Simulation summary

[r2SCAN+rVV10] Sr₂ZrN₂ (space group P3̄m1): net spin moment = 0.00 μB per atom
[r2SCAN+rVV10] 2-MnP4 (space group P-1): net spin moment = 0.00 μB per atom
[HSE06+D3] BaPb₇Ti₁₂O₃₂ (space group Cm): net spin moment = 0.00 μB per atom
[r2SCAN] Ti₃Sn₂O₁₀ (space group Cmm2): net spin moment = 0.00 μB per atom
[HSE06+D3] CdGaAsS (space group R3m): net spin moment = 0.00 μB per atom
[r2SCAN+rVV10] Sc3SnO (space group P4/mbm): net spin moment = 0.00 μB per atom
[r2SCAN] AgAu₃S₂ (space group R3̄m): net spin moment = 0.00 μB per atom
[r2SCAN+rVV10] CeHCl₂ (space group P6₃/mmc) (remark: the magnetic order is undecided): net spin moment = 0.00 μB per atom
[HSE06+D3] CuPt-ordered InGaP2 (space group R3m): net spin moment = 0.00 μB per atom
[r2SCAN+U] orthorhombic TmMnO₃ (remark: 4f moments left out): net spin moment = 0.80 μB per atom
[r2SCAN+U] Cr8TiMo7F48 (space group R-3): net spin moment = 0.06 μB per atom
[r2SCAN+rVV10] YPtCu (space group Cmcm): net spin moment = 0.00 μB per atom